Compound	Symmetry	Theory	Formation energy [eV per atom]
PtTe$_4$	P4/nbm, no. 125	r2SCAN+D4	0.19